Calculated properties

[HISS] regular Ga atom (as a self-trapping site) near the interface of amorphous SiO2 on amorphous InGaZnO4 (model 2), 4.2 Å into the amorphous InGaZnO4 from interface 1, at a site bonded to 4 O (remark: one site in one model; shallow levels aren't counted): stable charge state across the a-InGaZnO4 band gap = 0.00 e
[HSE06] O-vacancy defect near the interface of an amorphous Al2O3 film on amorphous InGaZnO4, 5.1 Å into the amorphous InGaZnO4 from interface 2, at a site bonded to 2 In + 2 Zn (remark: one site in one model; shallow levels aren't counted; includes a wider rearrangement of the stack; a lower structure may be missing): stable charge state across the a-InGaZnO4 band gap = 2 e
[r2SCAN] O-vacancy defect near the interface of an amorphous HfO2 film on amorphous InGaZnO4, 6.3 Å into the amorphous InGaZnO4 from interface 1, at a site bonded to 2 Ga + 1 In (remark: one site in one model; shallow levels aren't counted; a nearby site is lower; a lower state of another sort isn't counted; a lower structure may be missing): stable charge state across the a-InGaZnO4 band gap = 2 e